LaPt2ZnSi (space group P4/nmm, tetragonal) | r2SCAN meta-GGA | atomic volume: 19 Å³ per atom